* rubidium bismuth niobium oxide RbBiNb₂O₇ (Pmc2₁): r2SCAN zz component of the Rb electric-field-gradient tensor in its principal axis system -1.19 ×10²¹ V/m², quadrupole asymmetry parameter for rubidium 0.89, size of the Rb NMR quadrupolar coupling CQ 3.84 MHz, highest nuclear quadrupole resonance frequency of rubidium 2.16 MHz, zz component of the Bi electric-field-gradient tensor in its principal axis system 37.9 ×10²¹ V/m², quadrupole asymmetry parameter for bismuth 0.84
* tantalum vanadium boride Ta₂V₃B₆ (Cmmm): r2SCAN zz component of the Ta electric-field-gradient tensor in its principal axis system -4.00 ×10²¹ V/m², quadrupole asymmetry parameter for tantalum 0.98, size of the Ta NMR quadrupolar coupling CQ 307 MHz, highest nuclear quadrupole resonance frequency of tantalum 59.0 MHz
* Sn₂(OH)₂Cl₆·5H₂O (C2/c): r2SCAN+rVV10 zz component of the Sn electric-field-gradient tensor in its principal axis system 6.62 ×10²¹ V/m², quadrupole asymmetry parameter for tin 0.26
* Ta-Rh-Pd compound TaRhPd₆ (I4/mmm): r2SCAN zz component of the Ta electric-field-gradient tensor in its principal axis system -2.20 ×10²¹ V/m², quadrupole asymmetry parameter for tantalum 0.00, size of the Ta NMR quadrupolar coupling CQ 169 MHz, highest nuclear quadrupole resonance frequency of tantalum 36.1 MHz, zz component of the Rh electric-field-gradient tensor in its principal axis system -3.90 ×10²¹ V/m², quadrupole asymmetry parameter for rhodium 0.00
* EuAs₂O₆ (P3̄1m): r2SCAN zz component of the Eu electric-field-gradient tensor in its principal axis system -16.4 ×10²¹ V/m², quadrupole asymmetry parameter for europium 0.00, size of the Eu NMR quadrupolar coupling CQ 359 MHz, highest nuclear quadrupole resonance frequency of europium 108 MHz, zz component of the As electric-field-gradient tensor in its principal axis system 1.05 ×10²¹ V/m², quadrupole asymmetry parameter for arsenic 0.00
* La2ScMg3 (P4/mmm): r2SCAN zz component of the La electric-field-gradient tensor in its principal axis system -10.5 ×10²¹ V/m², quadrupole asymmetry parameter for lanthanum 0.00, size of the La NMR quadrupolar coupling CQ 52.1 MHz, highest nuclear quadrupole resonance frequency of lanthanum 11.2 MHz, zz component of the Sc electric-field-gradient tensor in its principal axis system 1.19 ×10²¹ V/m², quadrupole asymmetry parameter for scandium 0.00
* PbMnCr2O8 (C2/m): r2SCAN+U zz component of the Cr electric-field-gradient tensor in its principal axis system 0.98 ×10²¹ V/m², quadrupole asymmetry parameter for chromium 0.08, size of the Cr NMR quadrupolar coupling CQ 3.54 MHz, highest nuclear quadrupole resonance frequency of chromium 1.77 MHz
* RbHBrF (Cm): r2SCAN+rVV10 zz component of the F electric-field-gradient tensor in its principal axis system 20.5 ×10²¹ V/m², quadrupole asymmetry parameter for fluorine 0.06
* MnRhTe4 (P2/m): r2SCAN+rVV10 zz component of the Mn electric-field-gradient tensor in its principal axis system 1.37 ×10²¹ V/m², quadrupole asymmetry parameter for manganese 0.19, size of the Mn NMR quadrupolar coupling CQ 11.0 MHz, highest nuclear quadrupole resonance frequency of manganese 3.27 MHz, zz component of the Rh electric-field-gradient tensor in its principal axis system 2.43 ×10²¹ V/m², quadrupole asymmetry parameter for rhodium 0.27
* CaPdBN (P4/nmm): r2SCAN zz component of the Ca electric-field-gradient tensor in its principal axis system -1.94 ×10²¹ V/m², quadrupole asymmetry parameter for calcium 0.00, size of the Ca NMR quadrupolar coupling CQ 1.91 MHz, highest nuclear quadrupole resonance frequency of calcium 0.409 MHz, zz component of the B electric-field-gradient tensor in its principal axis system -2.78 ×10²¹ V/m², quadrupole asymmetry parameter for boron 0.00
* KCo(SO₄)₂ (P1̄): r2SCAN+U zz component of the K electric-field-gradient tensor in its principal axis system 1.90 ×10²¹ V/m², quadrupole asymmetry parameter for potassium 0.08, size of the K NMR quadrupolar coupling CQ 2.78 MHz, highest nuclear quadrupole resonance frequency of potassium 1.39 MHz, zz component of the Co electric-field-gradient tensor in its principal axis system 18.1 ×10²¹ V/m², quadrupole asymmetry parameter for cobalt 0.17
* Ti2In (I4/mmm): r2SCAN zz component of the Ti electric-field-gradient tensor in its principal axis system 1.69 ×10²¹ V/m², quadrupole asymmetry parameter for titanium 0.35, size of the Ti NMR quadrupolar coupling CQ 10.1 MHz, highest nuclear quadrupole resonance frequency of titanium 2.14 MHz, zz component of the In electric-field-gradient tensor in its principal axis system -7.80 ×10²¹ V/m², quadrupole asymmetry parameter for indium 0.35
* yttrium bismuth selenide Y₄BiSe₂ (Cmcm): r2SCAN+rVV10 zz component of the Bi electric-field-gradient tensor in its principal axis system -31.6 ×10²¹ V/m², quadrupole asymmetry parameter for bismuth 0.91, size of the Bi NMR quadrupolar coupling CQ 322 MHz, highest nuclear quadrupole resonance frequency of bismuth 49.9 MHz, zz component of the Se electric-field-gradient tensor in its principal axis system -3.25 ×10²¹ V/m², quadrupole asymmetry parameter for selenium 0.64
* BaCa2MnSe4 (Cmcm): r2SCAN+rVV10 zz component of the Ba electric-field-gradient tensor in its principal axis system 2.29 ×10²¹ V/m², quadrupole asymmetry parameter for barium 0.80, size of the Ba NMR quadrupolar coupling CQ 13.1 MHz, highest nuclear quadrupole resonance frequency of barium 7.21 MHz, zz component of the Ca electric-field-gradient tensor in its principal axis system 0.95 ×10²¹ V/m², quadrupole asymmetry parameter for calcium 0.32
* Ti-Nb-Zn compound Ti₂NbZn (P4/mmm): r2SCAN zz component of the Ti electric-field-gradient tensor in its principal axis system 1.10 ×10²¹ V/m², quadrupole asymmetry parameter for titanium 0.00, size of the Ti NMR quadrupolar coupling CQ 6.55 MHz, highest nuclear quadrupole resonance frequency of titanium 1.40 MHz, zz component of the Nb electric-field-gradient tensor in its principal axis system 4.78 ×10²¹ V/m², quadrupole asymmetry parameter for niobium 0.00
* Cs2KGa3F12 (R-3m): r2SCAN zz component of the Cs electric-field-gradient tensor in its principal axis system -4.35 ×10²¹ V/m², quadrupole asymmetry parameter for cesium 0.00, size of the Cs NMR quadrupolar coupling CQ 0.361 MHz, highest nuclear quadrupole resonance frequency of cesium 0.077 MHz, zz component of the K electric-field-gradient tensor in its principal axis system 1.79 ×10²¹ V/m², quadrupole asymmetry parameter for potassium 0.00
* strontium ruthenium germanide SrRu₂Ge₃ (Cmcm): r2SCAN zz component of the Sr electric-field-gradient tensor in its principal axis system 4.35 ×10²¹ V/m², quadrupole asymmetry parameter for strontium 0.59, size of the Sr NMR quadrupolar coupling CQ 32.1 MHz, highest nuclear quadrupole resonance frequency of strontium 5.20 MHz, zz component of the Ru electric-field-gradient tensor in its principal axis system -5.00 ×10²¹ V/m², quadrupole asymmetry parameter for ruthenium 0.75
* scandium copper germanide ScCuGe₂ (Cmcm): r2SCAN zz component of the Sc electric-field-gradient tensor in its principal axis system -0.80 ×10²¹ V/m², quadrupole asymmetry parameter for scandium 0.09, size of the Sc NMR quadrupolar coupling CQ 4.26 MHz, highest nuclear quadrupole resonance frequency of scandium 0.912 MHz, zz component of the Cu electric-field-gradient tensor in its principal axis system 1.65 ×10²¹ V/m², quadrupole asymmetry parameter for copper 0.46
* cerium thorium nitride CeTh₂N₄ (Pbam): r2SCAN zz component of the Ce electric-field-gradient tensor in its principal axis system 21.2 ×10²¹ V/m², quadrupole asymmetry parameter for cerium 0.21, zz component of the Th electric-field-gradient tensor in its principal axis system -31.7 ×10²¹ V/m², quadrupole asymmetry parameter for thorium 0.57, size of the Th NMR quadrupolar coupling CQ 2381 MHz, highest nuclear quadrupole resonance frequency of thorium 676 MHz
* chromium cobalt nitride Cr₃CoN (Cmcm): r2SCAN zz component of the Co electric-field-gradient tensor in its principal axis system -4.47 ×10²¹ V/m², quadrupole asymmetry parameter for cobalt 0.69, size of the Co NMR quadrupolar coupling CQ 45.4 MHz, highest nuclear quadrupole resonance frequency of cobalt 9.22 MHz, zz component of the N electric-field-gradient tensor in its principal axis system -0.49 ×10²¹ V/m², quadrupole asymmetry parameter for nitrogen 0.50
* Zr₅BSb₃ (P6₃/mcm): r2SCAN zz component of the B electric-field-gradient tensor in its principal axis system 0.57 ×10²¹ V/m², quadrupole asymmetry parameter for boron 0.00, size of the B NMR quadrupolar coupling CQ 0.564 MHz, highest nuclear quadrupole resonance frequency of boron 0.282 MHz, zz component of the Sb electric-field-gradient tensor in its principal axis system -13.1 ×10²¹ V/m², quadrupole asymmetry parameter for antimony 0.74
* Tl3AcPu2Se6 (C2/m): r2SCAN+rVV10 zz component of the Ac electric-field-gradient tensor in its principal axis system 12.9 ×10²¹ V/m², quadrupole asymmetry parameter for actinium 0.22
* BaRhAl4Si2 (P4/mmm): r2SCAN zz component of the Ba electric-field-gradient tensor in its principal axis system 4.67 ×10²¹ V/m², quadrupole asymmetry parameter for barium 0.00, size of the Ba NMR quadrupolar coupling CQ 26.7 MHz, highest nuclear quadrupole resonance frequency of barium 13.3 MHz, zz component of the Rh electric-field-gradient tensor in its principal axis system -4.15 ×10²¹ V/m², quadrupole asymmetry parameter for rhodium 0.00
* C₁₁H₁₅ClN₄O₂ (P1̄): r2SCAN+rVV10 zz component of the Cl electric-field-gradient tensor in its principal axis system 35.8 ×10²¹ V/m², quadrupole asymmetry parameter for chlorine 0.30, size of the Cl NMR quadrupolar coupling CQ 70.7 MHz, highest nuclear quadrupole resonance frequency of chlorine 35.9 MHz